We ran PBEsol on Hf2Zr2AuCu (C2/m) and found that its mean atomic volume is 19 A^3/atom.
We ran PW91 on thortveitite (Sc2Si2O7) and found that its formation enthalpy is -3.3 eV/atom.